Computed values

formula; case; theory; remark; result
amorphous InGaZnO4; O atom (bonded to 4 Zn at 1.93 to 2.12 Å), defect-free, quenched sample 8; r2SCAN with semicore states; "such values missed their lab check; a learned potential made the glass"; quadrupole coupling C_Q of ¹⁷O 3.40 MHz
bare (110) face of molybdenum; "reaction MoO2Cl2 → MoO2Cl* + Cl* at a full inhibitor layer of 3-hexyne (bound by hexyne → C6H9* + ½ H2; 3.3 per nm²), less one molecule per cell,, cell footprint 1.54 nm²"; r2SCAN+rVV10; "not checked against measurements; an unconfirmed saddle"; "transition-state energy (relative to the separated reactants) -4.26 eV; activation barrier (from the adsorbed state) 0.44 eV"